DFT results

[GFN1-xTB (tight binding)] SnSi2 (I4/mmm): cell volume per atom = 16.7 Å³ per atom
[GGA-PBE] Zn3SSeTe (Cm), -1.6% [010] uniaxial strain: cell volume per atom = 23.9 Å³ per atom